Simulation summary

According to MACE-MPA-0 (machine-learned potential), rhombohedral Sr2PtAl in R3m has a lowest ω_opt(Γ) (< 0 if imaginary) of 74.21 cm⁻¹.

At the HSE level, trigonal SrLaZn2Sb2 in P-3m1 shows a D(E) averaged from about 0.2 eV below to about 0.2 eV above EF of 0.461 states/eV per atom.

At the GGA-PBEsol level, trigonal ZrTa2Rh9 in P-3m1 (-1% [11-20] uniaxial strain) shows a V/N of 14.4 Å^3/atom.

At the SevenNet-0 (machine-learned potential) level, NaYIn2Br6 in R3 shows a B0 of 18 GPa.

According to r²SCAN, tetragonal SbSeO in I4/mmm (in the BiSeO lattice) has a mean nearest-neighbour distance of 2.340 Å and a mean distance d_avg of the 4 nearest atoms from the Sb site of 2.328 Å.

According to GGA-PBEsol, orthorhombic MoPt3 in Pmmn ((100)-plane biaxial strain: +0.8%) (remark: without LO-TO splitting) has a highest optical phonon frequency at Γ of 203 cm⁻¹.

According to r²SCAN, tetragonal RbLiCdS2 in I-4m2 has a theoretical minimum direct energy gap of 2.530 eV.

At the GGA-PBEsol level, tetragonal Hf3Cu2 in I4/mmm (pressure: 4 GPa) shows a lowest ω_opt(Γ) (< 0 if imaginary) of 88.56 cm⁻¹.

According to GGA-PBEsol, cubic KLi2Sb in Fm-3m has a ρ_calc of 3.204 g/cm^3, a mean nearest-neighbour distance of 3.087 Å, a unit-cell edge length a of 7.128 Å and a mean distance d_avg of the 8 nearest atoms from the K site of 3.087 Å.

At the GGA-PBEsol level, orthorhombic ordered CsSnBr2.5I0.5 in Amm2 shows a CBM effective mass of 0.11 m_e.

According to GGA-PBEsol, Ba3SrHf4O12 in Amm2 (+3.6% biaxial strain in the (001) plane, other dimensions held) has a lowest ω_opt(Γ) (< 0 if imaginary) of -44.30 cm⁻¹, a mean high-frequency relative permittivity of 4.674 and a long-wavelength index of refraction (isotropic average) of 2.162.

According to GGA-PBEsol, tetragonal VSiW in I4mm has a Debye temperature ΘD from the average sound velocity of 428.2 K.

According to r2SCAN+rVV10+SOC, monoclinic ordered Cs0.5K1.5ZnSe2 in Cm has a V/N of 30.5 Å^3/atom.

At the PET-MAD-S 1.6 (machine-learned potential) level, Ti6AgAu in Pm-3 shows a V/N of 16.7 Å^3/atom.

At the GGA-PBEsol level, tetragonal Rb2SO2F4 in I4/mmm (remark: doubtful) shows an orientationally averaged effective hole mass (harmonic average) of 8.394 m_e.

At the HSE12s level, Zr2Ti3VO2 in Imm2 (-1.2% uniaxial strain along [010]) shows a theoretical bandgap of 0.00 eV.

At the HSE level, Pb2GeTe2F2 in P-4m2 shows a lowest ω_opt(Γ) (< 0 if imaginary) of -31.69 cm⁻¹.

At the PBEsol+D3(BJ) level, tetragonal ordered Hg0.5Zn0.5GeBi2 in I-4 (remark: doubtful: it includes the strain energy of another functional's geometry) shows a formation energy from the elements of 0.27 eV/atom.

According to SCAN, LiNi in R-3m (on the lattice of MgNi) has a magnetic moment of 0.30 μB/atom.

At the GGA-PBEsol level, TiTa2Cr in P4/mmm shows a formation energy from the elements of 0.05 eV/atom.

At the HSEsol level, triclinic YPSe4 in P-1 (pressure: 1.5 GPa) shows a theoretical minimum direct energy gap of 1.958 eV.

At the PET-OMAD-S (machine-learned potential) level, monoclinic Ag2GeS3 in Cc (remark: without LO-TO splitting) shows a highest optical phonon frequency at Γ of 400 cm⁻¹.

According to PBEsol+SOC, rhombohedral NiMo3Se8 in R-3 (remark: doubtful) has a magnetic moment of 0.32 μB/atom.

According to MS1, HfTiMoPd in F-43m has a V/N of 16.5 Å^3/atom.